First-principles data

According to r2SCAN+rVV10, Cu₂ZnGeTe₄(001) on an indium arsenide (100) substrate has a separation work of 1.41 J/m^2 and a shortest film–substrate distance of 2.36 angstrom. According to hybrid DFT (HSE06), Pb3V2O8 [R-3m] has a calculated smallest valence-to-conduction band separation at the same k-point of 4.36 eV. At the r2SCAN+rVV10 level, P-3m1 AgScSe2(10-12) on R-3c ScBO3(10-14) shows a separation work of 1.11 J/m^2, a shortest film–substrate distance of 2.10 angstrom and an interfacial dipole of 0.471 eV. According to r2SCAN+rVV10, platinum ditelluride (0001) on a strontium metasilicate (111̄) substrate has a shortest film–substrate distance of 2.54 angstrom and an interfacial dipole of 0.155 eV. At the DFT (r2SCAN) level, a film of Ca₃Pt on a-ZrO₂ (remark: a learned potential made the glass; this method failed a lab check: effective work function on HfO₂) shows an effective metal work function of 3.51 eV. At the r2SCAN+rVV10 level, Fm-3m Pt(100) on P4/nmm Ba2OTe(001) shows a shortest film–substrate distance of 2.65 angstrom and an interfacial dipole of 3.64 eV. At the r2SCAN+rVV10 level, C2/m Nb6C5(021) on I41/amd Sn(110) shows a separation work of 2.07 J/m^2, a shortest film–substrate distance of 2.29 angstrom and a Φ(Nb₆C₅) − Φ(Sn) of -1.11 eV. According to r2SCAN+rVV10, iridium oxide (100) on a Pt₃Si(101̄) substrate has a separation work of 2.56 J/m^2, a shortest film–substrate distance of 1.69 angstrom and a Φ(IrO₂) − Φ(Pt₃Si) of 1.03 eV. At the r2SCAN+rVV10 with HSE06 band edges level, R-3m AgScO2(0001) on P63/mmc MoSe2(0001) shows a valence band offset of AgScO₂ with respect to MoSe₂ of 0.382 eV and a conduction band offset of AgScO₂ with respect to MoSe₂ of 2.50 eV. According to r2SCAN+rVV10, F-43m ScPdSb(110) on C2/m HgCdO2(100) has a separation work of 2.01 J/m^2, a shortest film–substrate distance of 1.97 angstrom and an interfacial dipole of -0.575 eV. According to r2SCAN+rVV10 with HSE06 band edges, the magnesium oxide (100)/HgCdTe₂(001) [zincblende (100)] heterointerface has a valence band offset of MgO with respect to HgCdTe₂ of -1.23 eV and a conduction band offset of MgO with respect to HgCdTe₂ of 5.03 eV. According to r2SCAN+rVV10, ruthenium aluminide (110) on a scheelite-structured YLF(101) substrate has an interfacial distance of 1.91 angstrom.